- AgIr2Sc3 [P4/mmm]: DFT-r2SCAN nearest neighbours (Sc–Ir) 2.76 Å, nearest neighbours (Sc–Ag) 3.00 Å
- OsRuGd2P2O2 [P-4m2]: DFT-r2SCAN nearest neighbours (Gd–O) 2.28 Å, nearest neighbours (Os–P) 2.32 Å, nearest neighbours (Ru–P) 2.32 Å
- PuU3Rb4Te8 [R-3m]: r2SCAN+rVV10 nearest neighbours (Pu–Te) 3.18 Å, nearest neighbours (U–Te) 3.18 Å, nearest neighbours (Rb–Te) 3.63 Å
- BiGa14In [Amm2]: DFT-r2SCAN nearest neighbours (Ga–Ga) 2.66 Å, nearest neighbours (Ga–Bi) 2.92 Å, nearest neighbours (In–Ga) 2.95 Å
- ScSrAsH2 [Cmcm]: DFT-r2SCAN nearest neighbours (Sc–H) 2.04 Å, nearest neighbours (Sr–H) 2.52 Å, nearest neighbours (Sc–As) 2.72 Å
- Li4CrO9P2 [P-1]: r2SCAN+U nearest neighbours (P–O) 1.51 Å, nearest neighbours (Cr–O) 1.77 Å, nearest neighbours (Li–O) 1.80 Å
- RhY7Br12 [R-3]: r2SCAN+rVV10 nearest neighbours (Y–Rh) 2.65 Å, nearest neighbours (Y–Br) 2.82 Å
- Ga2NiV [P4/mmm]: DFT-r2SCAN nearest neighbours (Ni–Ga) 2.51 Å, nearest neighbours (V–V) 2.69 Å
- Zr2Nb2Rh [I4/mmm]: DFT-r2SCAN nearest neighbours (Nb–Nb) 2.79 Å, nearest neighbours (Zr–Rh) 2.86 Å
- CoLa8BaSi6O26 [P1]: r2SCAN+U nearest neighbours (Si–O) 1.62 Å, nearest neighbours (Co–O) 2.20 Å, nearest neighbours (La–O) 2.30 Å, nearest neighbours (Ba–O) 2.59 Å
- GaSbS3 [Pnma]: r2SCAN+rVV10 nearest neighbours (Ga–S) 2.22 Å, nearest neighbours (Sb–S) 2.44 Å
- PbNbF6 [C2/m]: DFT-r2SCAN nearest neighbours (Nb–F) 1.98 Å, nearest neighbours (Pb–F) 2.46 Å
- CrAgF4 [Cmmm]: r2SCAN+U nearest neighbours (Cr–F) 1.87 Å, nearest neighbours (Ag–F) 2.38 Å
- Ga2CaI6 [R3]: r2SCAN+rVV10 nearest neighbours (Ga–Ga) 2.38 Å, nearest neighbours (Ga–I) 2.61 Å, nearest neighbours (Ca–I) 3.17 Å
- BiNi5Sc12 [Immm]: DFT-r2SCAN nearest neighbours (Ni–Ni) 2.39 Å, nearest neighbours (Sc–Ni) 2.43 Å, nearest neighbours (Sc–Bi) 3.14 Å
- NbTl3F8 [P6_3mc]: DFT-r2SCAN nearest neighbours (Nb–F) 1.95 Å, nearest neighbours (Tl–F) 2.76 Å